Cs4MgS3 (P-1), (100) surface by HSE06, as a correction to r²SCAN+rVV10 (remark: about 1.6 eV less on a face of like energy) → HSE06 E_vac − E_VBM at the most stable surface 3.94 eV, depth of the HSE06 conduction band minimum below the vacuum level 0.50 eV
Th3Si4 (Immm), (101) surface by r2SCAN meta-GGA → work function Φ 3.38 eV
GdCuHg22Cd8S32 (P-42m) by r²SCAN+rVV10 (remark: the magnetic order is undecided) → magnetic moment 0.11 μ_B/atom
NaCu2Mn2V3O12 (C2/c) by r2SCAN meta-GGA → calculated energy band gap 0.00 eV
TlCu(SO4)(OH) (P21/m) by r²SCAN+U+rVV10 → energy cost of exfoliation per unit area (ΔE_exf) 25.8 meV/Å^2
Y9Hf10N20 (P-1) by r2SCAN meta-GGA → shear modulus G 154 GPa, elastic modulus 372 GPa
BaIrAs2 (P21/m) by r2SCAN meta-GGA → magnetic moment 0.00 μ_B/atom
Sc5As2S (Pnma), (011) surface by r2SCAN meta-GGA → work function Φ 3.35 eV
MgIn4ON4 (Cmc21) by r²SCAN+rVV10 → magnetic moment 0.00 μ_B/atom
Cs6CaV2O8Te (P-3m1) by r2SCAN meta-GGA → bulk modulus K 24 GPa
NbO(AsO4) (Cc) by r2SCAN meta-GGA → magnetic moment 0.00 μ_B/atom
Mo6RhGa (Pm-3) by r2SCAN meta-GGA → magnetic moment 0.00 μ_B/atom
MnN (P4/mmm), (110) surface by r2SCAN meta-GGA → H2O adsorption energy ΔE_ads in the molecular state from r2SCAN -0.43 eV
La2Ce4O11 (P21/c), (001) surface, on: anion by r2SCAN meta-GGA → H adsorption energy at an anion site -0.87 eV
LiNiAl2 (P63/mmc), (11-20) surface, NSP calculation by r2SCAN meta-GGA → specific surface energy 1.18 J m⁻²
KLa2Ti6Bi10 (Fmmm) by r²SCAN+rVV10 → cell volume per atom 27.3 Å^3/atom
CsLa3Ni8Ge8 (P2/c) by r2SCAN meta-GGA → cell volume per atom 19.1 Å^3/atom
BiSeI (P-3m1) by rev-vdW-DF2 → magnetic moment 0.00 μ_B/atom
RuRhIr2Pt2 (P2/m), (001) surface by r2SCAN meta-GGA (remark: on (001), next to Pt) → kinetic barrier to dissociative adsorption of H2O gas with the r2SCAN meta-GGA 0.94 eV, dissociation barrier of adsorbed H2O (r2SCAN) 1.21 eV, transition-state energy E_TS for dissociative adsorption of H2O (r²SCAN) 0.94 eV, E_FS(H2O dissociation, adjacent fragments, r²SCAN) 0.76 eV
Li2Ni23O24 (P2/m), gap: HSE06, wavelength: 589, thickness: 500 by an independent-particle absorption spectrum (r²SCAN+U, shifted to HSE06's gap) → calculated absorption onset relative to the band gap 0.47 eV, RI at 589 nm 2.22, birefringence at a wavelength of 589 nm 0.013
ScZrRu2 (Fm-3m), (211) surface by r2SCAN meta-GGA → work function Φ 3.56 eV
KSc3O5 (Cmcm) by r²SCAN+rVV10 → density 3.75 g cm⁻³, energy relative to competing phases 68 meV/atom, cohesive energy 6.57 eV per atom
TiMo2B4 (Immm) by r2SCAN meta-GGA → magnetic moment 0.00 μ_B/atom
CdZn3Sn4N8 (P-4) by HSE06 hybrid DFT → calculated E_g^SOC 1.03 eV